Computed values

With r2SCAN, we obtain for SrCu (Pnma) a density of states within about 0.4 eV of the Fermi level of 0.540 states/eV per atom.

With HSE03, we obtain for a neutral Pd monovacancy (next to 3 Ag and 9 Pd) in Pd4Ag (R-3m) (35-atom cell) a density of states within about 0.4 eV of the Fermi level of 1.062 states/eV per atom.

With LDA, we obtain for Ni replacing Pt (13-fold site) in Mg5Pt6Al (Immm) (1 in 12) a density of states within about 0.4 eV of the Fermi level of 0.249 states/eV per atom.

With r²SCAN+SOC, we obtain for a neutral Mo monovacancy (site 1 of 4) in ordered W0.125Mo0.875 (P4/mmm) (32-atom cell) (remark: doubtful) a density of states within about 0.4 eV of the Fermi level of 0.561 states/eV per atom.